First-principles data

HSE06 hybrid DFT predicts that a vacancy of Si next to a vacancy of Si in diamond cubic Si (space group Fd-3m) (charge +1, spin 1/2, about C2h symmetry, nucleus: Si with 4 Si at 2.35 to 2.38 Å, 3.81 Å from the atom with the most spin, mean of 4 alike) (remark: the ground state is unsure; not the lowest state that a search found; the isotropic part lacks core polarization) has a ²⁹Si Fermi contact term of -15.5 MHz and a ²⁹Si dipolar hyperfine coupling T (A∥ = a_iso + 2T) of -1.59 MHz.
PBEsol on HSE06 geometries predicts that B on C's site next to interstitial C in 4H-SiC (space group P63mc) (4H polytype, charge 0, spin 1/2, on the quasi-cubic site of C, about Cs symmetry, nucleus: Si with 3 C at 1.86 to 1.88 Å and 1 B at 1.90 Å, 2.56 Å from the atom with the most spin) (remark: this charge is never the stable one; the isotropic part lacks core polarization) has a ²⁹Si Fermi contact term of -129 MHz and a ²⁹Si dipolar hyperfine coupling T (A∥ = a_iso + 2T) of -12.5 MHz.
r2SCAN on HSE06 geometries predicts that a complex of a fluorine substitutional on oxygen and a fluorine substitutional on oxygen in alpha-quartz silicon(IV) oxide (space group P3_221) (charge +1, spin 1/2, about C1 symmetry, nucleus: Si with 3 O at 1.59 to 1.60 Å, with the most spin) (remark: this charge is never the stable one; the isotropic part lacks core polarization) has a ²⁹Si Fermi contact term of -534 MHz and a ²⁹Si dipolar hyperfine coupling T (A∥ = a_iso + 2T) of -35.7 MHz.
DD-PBE0 on HSE06 geometries predicts that interstitial carbon in β-trisilicon tetranitride (charge -1, spin 1/2, about Cs symmetry, nucleus: Si with 3 N at 1.72 to 1.74 Å and 1 C at 1.85 Å, 2.52 Å from the atom with the most spin, mean of 2 alike) (remark: the isotropic part lacks core polarization) has a ²⁹Si Fermi contact term of -98.4 MHz and a ²⁹Si dipolar hyperfine coupling T (A∥ = a_iso + 2T) of -4.99 MHz.
r2SCAN on HSE06 geometries predicts that a complex of antisite nitrogen on the oxygen sublattice and a missing oxygen atom in sinoite (disilicon dinitride oxide) (charge 0, spin 1/2, about Cs symmetry, nucleus: Si with 1 O at 1.63 Å and 3 N at 1.72 Å, 4.16 Å from the atom with the most spin, mean of 2 alike) (remark: the isotropic part lacks core polarization) has a ²⁹Si Fermi contact term of -6.56 MHz and a ²⁹Si dipolar hyperfine coupling T (A∥ = a_iso + 2T) of -0.87 MHz.